Computed values

At the r²SCAN level, hexagonal intermetallic Ni2AuIn in P6mm shows a DOS within ~0.4 eV of EF of 0.756 states/eV per atom.

According to r²SCAN, a neutral Hf-on-vanadium antisite (Hf_{V}) in trigonal hafnium vanadium nitride (Hf2VN3) in P-3m1 (24 atoms per supercell) (remark: doubtful) has a DOS within ~0.4 eV of EF of 0.394 states/eV per atom.

According to TM, trigonal NbTi5C2N4 in P3m1 has a DOS within ~0.4 eV of EF of 0.341 states/eV per atom.

According to OFR2, a Se atom occupying a S lattice site (SeS) (3-fold site) in Chevrel-phase Mo6SrS8 (sublattice concentration 1/16) has a DOS within ~0.4 eV of EF of 0.505 states/eV per atom.

At the HSE06 level, Rh substituting for Al in AlB2 in P6/mmm (1 in 18) shows a DOS within ~0.4 eV of EF of 0.118 states/eV per atom.

At the MGGAC level, orthorhombic ordered Sc2Sn0.5Ge0.5O2 in Cmmm shows a DOS within ~0.4 eV of EF of 0.144 states/eV per atom.

According to optB88-vdW, a neutral Te-site vacancy (VTe) (site 3 of 5) in trigonal Pd4HfTe5Se5 in P3m1 (45 atoms per supercell) has a DOS within ~0.4 eV of EF of 0.436 states/eV per atom.

At the mBEEF level, a neutral Al-on-Hf antisite in HfCoAl5 in P4/mmm (28-atom cell) shows a DOS within ~0.4 eV of EF of 0.349 states/eV per atom.

At the optPBE-vdW level, tetragonal ordered Mg0.5Zn0.5Rh2Ga in P4/mmm shows a DOS within ~0.4 eV of EF of 0.326 states/eV per atom.

According to GGA-PBEsol, a Pb atom occupying a Si lattice site (PbSi) (5-fold site) in tetragonal magnesium silicide (Mg5Si3) in I4/mcm (x_Pb = 16.7%) has a DOS within ~0.4 eV of EF of 0.384 states/eV per atom.

At the HSEsol level, an Al atom occupying a Co lattice site (AlCo) (10-fold site) in tetragonal thorium cobalt silicide (ThCo9Si2) in I41/amd (sublattice concentration 1/18) shows a DOS within ~0.4 eV of EF of 0.355 states/eV per atom, a spin polarization near the Fermi level of 0.64 %, a total spin moment per cell of 25.79 μB and a maximum spin magnetic moment on a single atom of 1.797 μB.

At the r²SCAN level, Ti2NbCo3 in Imma shows a DOS within ~0.4 eV of EF of 0.732 states/eV per atom.

According to r²SCAN+D3(BJ)-ATM, a La atom occupying a Ba lattice site (LaBa) in hexagonal intermetallic BaPtCu in P-6m2 (sublattice concentration 1/8) has a DOS within ~0.4 eV of EF of 0.395 states/eV per atom.

At the r²SCAN level, Zr substituting for Hf in Sc4HfN4 in I4/m (1 in 4) shows a DOS within ~0.4 eV of EF of 0.323 states/eV per atom.

According to BEEF-vdW, a Hf atom occupying a Nb lattice site (HfNb) in tetragonal intermetallic Nb2IrRh in P4/mmm (sublattice concentration 1/16) has a DOS within ~0.4 eV of EF of 0.852 states/eV per atom.

At the r²SCAN level, a neutral Pd-site vacancy (VPd) (site 3 of 5) in tetragonal palladium tin antimonide (Pd14SnSb) in P4/mmm (32 atoms per supercell) shows a DOS within ~0.4 eV of EF of 0.939 states/eV per atom.